We ran HSE06 ΔSCF on r2SCAN geometries on an O atom (of a hydroxyl; neighbours In at 2.15 Å (which has 5 O), In at 2.18 Å (6 O), In at 2.43 Å (7 O); H at 0.978 Å; 0.98 Å from the defect) at interstitial H (charge +1; as a hydroxyl; nearest metals In at 2.6 Å, In at 2.7 Å, In at 2.8 Å, Ga at 2.8 Å and Zn at 2.9 Å) in amorphous InGaZnO4 (cooled at 270 K/ps) (remark: a learned potential made the glass; includes a lasting rearrangement of the glass; without the cell's charged background, about 0.2 eV higher per unit of positive charge) and found that its O 1s core-level binding energy shift relative to the O average in the defect-free film is 1.42 eV.
When an O atom (bonded to 3 Hf at 1.97 to 2.22 Å; 1.9 Å into the orthorhombic HfO2 from the interface) in a stack of o-phase HfO₂(100) on an amorphous Al₂O₃ layer is calculated with r2SCAN ΔSCF on HSE06 geometries (remark: atoms' shifts narrowly missed their lab check; one small model of the interface), the O 1s core-level shift (CLS) from the average BE inside the orthorhombic HfO₂ layer is -0.10 eV.
When an O atom (in ClMoO2; bonded to Mo, and to 3 Mo of the surface; one of 2 alike) of reacted MoO2Cl2 (split into ClMo (on Mo), 2 × O (on Mo) and Cl (on Mo)) on clean Mo(110) surface (coverage 0.89 × 10¹⁴ cm⁻²) is calculated with PBEsol ΔSCF on r2SCAN+rVV10 geometries (remark: not checked against measurements; other products may be lower), the O 1s XPS chemical shift referenced to O bonded to Mo in the free MoO₂Cl₂ molecule after addition of the adsorbate-free surface's work function is -2.90 eV.
We ran LAK ΔSCF on r2SCAN geometries on an O atom (of a hydroxyl; neighbours Ga at 2.01 Å (which has 5 O), Ga at 2.07 Å (5 O); H at 0.974 Å; 0.97 Å from the defect) at interstitial H (charge +1; as a hydroxyl; nearest metals Ga at 2.5 Å, Ga at 2.6 Å, Ga at 2.6 Å, Ga at 3.2 Å and Ga at 3.3 Å) in Ga₂O₃ in the amorphous state (remark: a learned potential made the glass; without the cell's charged background, about 0.2 eV higher per unit of positive charge) and found that its O 1s core-level binding energy shift relative to the O average in the defect-free film is 1.30 eV.
We ran r2SCAN ΔSCF on an O atom (bonded to 4 Al at 1.82 to 2.14 Å; 4.6 Å from the defect's centre; 4.0 Å into the amorphous Al2O3 from the electrode's outer plane) at an O vacancy (1.9 Å into the amorphous Al2O3 from the electrode's outer plane) in a stack of TiN(001)/a-Al₂O₃/TiN(001) stack with 5.2 extra O atoms per nm² (remark: atoms' shifts narrowly missed their lab check; one small model of the interface; the stack has a lower, rebuilt form; the shift's zero is unsure by a few tenths of an eV) and found that its O 1s CLS vs. the mean BE 3–5.5 Å from the metal in defect-free a-Al₂O₃ is 0.85 eV.
We ran r2SCAN ΔSCF on an O atom (neighbours Ga at 1.94 Å (which has 5 O), In at 2.05 Å (4 O), In at 2.17 Å (6 O), In at 2.34 Å (6 O)) in amorphous phase of In-Ga-Zn-O with 2:2:1 cation stoichiometry (quenched, defect-free, sample ID 7) (remark: not checked against measurements; a learned potential made the glass) and found that its O 1s core-level binding energy shift relative to the O average in the defect-free film is 0.46 eV.
When an O atom (in C3H10HfNO2; bonded to H and Hf; accepting an H bond from O; one of 2 alike) of the adsorbed product of the step O-Hf(NEtMe)2(OH)* + H2O → O-Hf(NEtMe)(OH)2* + HNEtMe (earlier: Hf(NEtMe)4 binds at O-H and loses NEtMe as HNEtMe, then H2O replaces the grafted group's NEtMe with OH, releasing HNEtMe) on (101) face of alpha-cristobalite SiO₂ carrying 4.9 hydroxyls per square nanometre as single silanols (coverage 0.61 × 10¹⁴ cm⁻²) is calculated with PBEsol ΔSCF on r2SCAN+rVV10 geometries (remark: not checked against measurements; the product may have lower forms), the ΔBE(O 1s) vs. gas-phase H₂O (reference O bonded to 2 H) is -2.22 eV.
When an O atom (of a hydroxyl; neighbours Zn at 2.02 Å (which has 4 O), Zn at 2.09 Å (4 O), In at 2.27 Å (5 O); H at 0.982 Å; 0.98 Å from the defect) at an O vacancy holding two H (charge +2; as one H on metal and a hydroxyl; the missing O was bonded to 1 In and 3 Zn; nearest metals Zn at 1.9 Å, Zn at 2.0 Å, Zn at 2.4 Å, In at 2.6 Å and Ga at 3.1 Å) in amorphous phase of In-Ga-Zn-O with 1:1:4 cation stoichiometry is calculated with r2SCAN ΔSCF (remark: a learned potential made the glass; without the cell's charged background, about 0.2 eV higher per unit of positive charge), the O 1s core-level binding energy shift relative to the O average in the defect-free film is 1.47 eV.